Calculated properties

YNb2Al4 (No. 139) was studied in r2SCAN, where its modulus of elasticity in shear equals 82.1 GPa, its E-modulus equals 200 GPa, its Poisson's ratio equals 0.22, its density equals 4.90 g/cm^3, its bulk modulus (K) equals 120 GPa and its universal elastic anisotropy index equals 0.21.
Cu5O4(AsO4)2 (No. 2) was studied in r2SCAN, where its modulus of elasticity in shear equals 35.8 GPa, its E-modulus equals 92.2 GPa, its Poisson's ratio equals 0.29, its density equals 4.98 g/cm^3, its bulk modulus (K) equals 65.5 GPa and its universal elastic anisotropy index equals 2.7.
Within r2SCAN+rVV10, NaSCN·2H2O (No. 2) is found to have a modulus of elasticity in shear of 6.8 GPa, an E-modulus of 18.1 GPa, a Poisson's ratio of 0.34, a density of 1.59 g/cm^3, a bulk modulus (K) of 18.6 GPa and a universal elastic anisotropy index of 0.79.
pyrochlore Tm2Mn2O7 was studied in r2SCAN+U, where its modulus of elasticity in shear equals 128 GPa, its E-modulus equals 321 GPa, its Poisson's ratio equals 0.25, its density equals 7.87 g/cm^3, its bulk modulus (K) equals 217 GPa and its universal elastic anisotropy index equals 0.00.
Within r2SCAN+U, Ni4Ta2O9 (No. 165) is found to have a modulus of elasticity in shear of 77.2 GPa, an E-modulus of 204 GPa, a Poisson's ratio of 0.32, a density of 7.73 g/cm^3, a bulk modulus (K) of 192 GPa and a universal elastic anisotropy index of 0.05.
Within r2SCAN, TlPO3 (No. 14) is found to have a modulus of elasticity in shear of 8.9 GPa, an E-modulus of 24.3 GPa, a Poisson's ratio of 0.36, a density of 5.74 g/cm^3, a bulk modulus (K) of 28.4 GPa and a universal elastic anisotropy index of 3.0.
Ti2NbSi (Cmcm) was studied in r2SCAN, where its modulus of elasticity in shear equals 76.9 GPa, its E-modulus equals 198 GPa, its Poisson's ratio equals 0.29, its density equals 5.52 g/cm^3, its bulk modulus (K) equals 156 GPa and its universal elastic anisotropy index equals 0.17.
Within r2SCAN+rVV10, As2Te (P-3m1) is found to have a modulus of elasticity in shear of 27.5 GPa, an E-modulus of 67.4 GPa, a Poisson's ratio of 0.23, a density of 6.16 g/cm^3, a bulk modulus (K) of 31.7 GPa and a universal elastic anisotropy index of 3.7.
Y2Au3InAl4 (No. 115) was studied in r2SCAN, where its modulus of elasticity in shear equals 41.8 GPa, its E-modulus equals 111 GPa, its Poisson's ratio equals 0.32, its density equals 8.23 g/cm^3, its bulk modulus (K) equals 103 GPa and its universal elastic anisotropy index equals 0.26.
Sr3Ag4In4 (No. 71) was studied in r2SCAN, where its modulus of elasticity in shear equals 18.6 GPa, its E-modulus equals 49.5 GPa, its Poisson's ratio equals 0.33, its density equals 6.60 g/cm^3, its bulk modulus (K) equals 47.6 GPa and its universal elastic anisotropy index equals 1.5.
Measurements on Cu2CdSnSe4 (I-42m) find a density of 5.76 g/cm³ (tetragonal). Within r2SCAN, stannite-type Cu2CdSnSe4 is found to have a modulus of elasticity in shear of 21.9 GPa, an E-modulus of 58.7 GPa, a Poisson's ratio of 0.34, a density of 5.70 g/cm^3, a bulk modulus (K) of 60.3 GPa and a universal elastic anisotropy index of 0.97.
Ti5TaRu6 (No. 71) was studied in r2SCAN, where its modulus of elasticity in shear equals 120 GPa, its E-modulus equals 309 GPa, its Poisson's ratio equals 0.28, its density equals 9.71 g/cm^3, its bulk modulus (K) equals 238 GPa and its universal elastic anisotropy index equals 0.33.
LiMg4Os2H13 (No. 194) was studied in r2SCAN, where its modulus of elasticity in shear equals 47.7 GPa, its E-modulus equals 116 GPa, its Poisson's ratio equals 0.22, its density equals 4.71 g/cm^3, its bulk modulus (K) equals 68.4 GPa and its universal elastic anisotropy index equals 0.06.
Ba4Cu2Sc2O9 (Fmmm) was studied in r2SCAN, where its modulus of elasticity in shear equals 47.9 GPa, its E-modulus equals 124 GPa, its Poisson's ratio equals 0.30, its density equals 5.56 g/cm^3, its bulk modulus (K) equals 103 GPa and its universal elastic anisotropy index equals 0.84.
Within r2SCAN, SrPd4B (No. 191) is found to have a modulus of elasticity in shear of 48.6 GPa, an E-modulus of 129 GPa, a Poisson's ratio of 0.33, a density of 8.71 g/cm^3, a bulk modulus (K) of 124 GPa and a universal elastic anisotropy index of 0.28.
Within r2SCAN, SrYAgF6 (P-31c) is found to have a modulus of elasticity in shear of 14.2 GPa, an E-modulus of 39.2 GPa, a Poisson's ratio of 0.38, a density of 4.17 g/cm^3, a bulk modulus (K) of 48.8 GPa and a universal elastic anisotropy index of 2.4.
Within r2SCAN, Ni6GaSn (P-6m2) is found to have a modulus of elasticity in shear of 78.6 GPa, an E-modulus of 207 GPa, a Poisson's ratio of 0.32, a density of 9.47 g/cm^3, a bulk modulus (K) of 190 GPa and a universal elastic anisotropy index of 0.17.
LaNi4Ga (No. 187) was studied in r2SCAN, where its modulus of elasticity in shear equals 57.1 GPa, its E-modulus equals 150 GPa, its Poisson's ratio equals 0.32, its density equals 8.34 g/cm^3, its bulk modulus (K) equals 137 GPa and its universal elastic anisotropy index equals 0.18.
Within r2SCAN, NiCuZn2 (P4/mmm) is found to have a modulus of elasticity in shear of 44.7 GPa, an E-modulus of 122 GPa, a Poisson's ratio of 0.36, a density of 8.73 g/cm^3, a bulk modulus (K) of 149 GPa and a universal elastic anisotropy index of 7.1.
Within r2SCAN+rVV10, C4H16Br3CeO4 (No. 2) is found to have a modulus of elasticity in shear of 5.4 GPa, an E-modulus of 14.3 GPa, a Poisson's ratio of 0.33, a density of 2.55 g/cm^3, a bulk modulus (K) of 12.9 GPa and a universal elastic anisotropy index of 2.9.
Within r2SCAN, PrPtSn (No. 189) is found to have a modulus of elasticity in shear of 51.3 GPa, an E-modulus of 133 GPa, a Poisson's ratio of 0.29, a density of 10.8 g/cm^3, a bulk modulus (K) of 107 GPa and a universal elastic anisotropy index of 0.13.
Within r2SCAN, LaMgAuGa2 (No. 44) is found to have a modulus of elasticity in shear of 40.5 GPa, an E-modulus of 104 GPa, a Poisson's ratio of 0.28, a density of 7.72 g/cm^3, a bulk modulus (K) of 77.9 GPa and a universal elastic anisotropy index of 0.27.
Within r2SCAN, Sc2GaB2 (No. 65) is found to have a modulus of elasticity in shear of 112 GPa, an E-modulus of 260 GPa, a Poisson's ratio of 0.16, a density of 4.53 g/cm^3, a bulk modulus (K) of 125 GPa and a universal elastic anisotropy index of 0.86.
BaNi2Ga3 (No. 63) was studied in r2SCAN, where its modulus of elasticity in shear equals 50.5 GPa, its E-modulus equals 128 GPa, its Poisson's ratio equals 0.27, its density equals 7.26 g/cm^3, its bulk modulus (K) equals 90.7 GPa and its universal elastic anisotropy index equals 0.24.